First-principles data

## In3Te2Se2 in C2/m, (10-1) surface
r2SCAN+rVV10 results
surface formation energy: 0.4 J/m2

## CuInGeS4 in I-4, (100) surface
r²SCAN results
surface formation energy: 0.5 J/m2

## ZnNi₂Ce₂ in Immm, #71, (011)-oriented surface
r²SCAN results
surface formation energy: 0.9 J/m2

## GaNiHf in P6̄2m, #189, (101̄1)-oriented surface, without spin polarization
r²SCAN results
surface formation energy: 2.1 J/m2

## RuSc₅ in C2/m, #12, (201)-oriented surface
r2SCAN+rVV10 results
surface formation energy: 1.5 J/m2

## NiScB₂ in Pnma, #62, (210)-oriented surface, without spin polarization
r²SCAN results
surface formation energy: 2.1 J/m2

## P₄O₃S₆ in P2₁/m, #11, (121̄)-oriented surface
r2SCAN+rVV10 results
surface formation energy: 0.1 J/m2

## In₂RhPr in Cmcm, #63, (112)-oriented surface
r²SCAN results
surface formation energy: 1.0 J/m2

## manganocolumbite (Nb₂MnO₆), (110)-oriented surface
r²SCAN results
surface formation energy: 1.0 J/m2

## ordered Hf₀.₅Zr₀.₅ in P6̄m2, #187, (202̄1)-oriented surface
r²SCAN results
surface formation energy: 1.9 J/m2

## Ir₂AlO₆ in P4₂/mnm, #136, (210)-oriented surface
r²SCAN results
surface formation energy: 2.1 J/m2

## MnMg₃O₄ in I4/mmm, #139, (001)-oriented surface
r2SCAN+U results
surface formation energy: 1.0 J/m2